DFT results

At the RPBE level, grain boundary diffusion of Mg along the Σ5 (210)[001] symmetric tilt grain boundary in fcc Al (remark: the same calculation in r2SCAN missed its lab check) shows a migration barrier of the pair of substitutional Mg and a vacancy on Al sites (along [001]) of 0.80 eV, a migration barrier of the pair of substitutional Mg and a vacancy on Al sites (along [1-20]) of 0.95 eV, a migration barrier of the Mg interstitial or interstitialcy (along [001]) of 0.98 eV and a migration barrier of the Mg interstitial or interstitialcy (along [1-20]) of 1.17 eV.